HSE06 with spin–orbit coupling gives p-type conduction in Cl5RbSn2 (I4/mcm, #140) a thermopower at 300 K for a doping level of 1e+18 cm⁻³ of 667 μV K⁻¹, a thermopower at 300 K for a doping level of 1e+19 cm⁻³ of 469 μV K⁻¹, a thermopower at 300 K for a doping level of 1e+20 cm⁻³ of 272 μV K⁻¹ and a thermopower at 300 K for a doping level of 1e+21 cm⁻³ of 83 μV K⁻¹.
r2SCAN gives Ge2MgNa4Se6 (C2, #5) (300 K) a κ_lat of 0.97 W/(m·K), an isotopically pure κ_ph of 0.97 W/(m·K), a κ_lat (grain size 100 nm) of 0.83 W/(m·K), a lattice heat diffusivity of 0.59 mm²/s, an isochoric heat capacity per unit volume of 1.63 MJ/(m³ K) and a heat-capacity-weighted relative anharmonic linewidth (% of phonon frequency) of 4.7.